Calculated properties

At the level of a mean-field microkinetic model on r²SCAN+rVV10//rev-vdW-DF2 (worse than guessing on published processes), thermally driven ALD of Cu on Cu(111) with copper 2,4-pentanedionate, Cu(C5H7O2)2, followed by H2O (doses: 10 Pa for 2 s then 100 Pa for 10 s, with 5 s purges, acac: acetylacetonate) (remark: this model missed its lab check; the precursor already loosens a ligand as it lands; the model has no sink for the precursor's carbon, so any that stays limits growth; saturation is unsure, as dense layers rebuild the surface; no growth of Cu, with solid CuO favoured; that may be false, as this functional puts deposition too far uphill) shows a net Cu growth per cycle (100 °C) of 0.00 atoms/nm².